| Compound | Case | Functional | Remark | log10(net TOF / s⁻¹) at 150 °C, without competing reactions | log10(net TOF / s⁻¹) at 250 °C, without competing reactions | log10(net TOF / s⁻¹) at 350 °C, without competing reactions |
|---|---|---|---|---|---|---|
| a-SiO2 with an OH site density of 4.1 sites/nm² | reaction Mo(CO)6 → Mo(CO)5* + CO at a full inhibitor layer of 2,2,6,6-tetramethyl-3,5-heptanedione (enol) (bound by Hthd + OH* → C11H19O2* + H2O; 1.4 per nm²), 1.45 nm² surface unit cell, gas-phase pressure of 10 Pa | transition-state theory on HSE06-D3(BJ)//r²SCAN+rVV10 | not checked against measurements; an unconfirmed saddle; one patch of a glass that a learned potential made; the reference layer relaxed to a lower form; the separated products may be too high; the slab has a lower form; with estimated vibrations | -16.3 | -13.2 | -11.2 |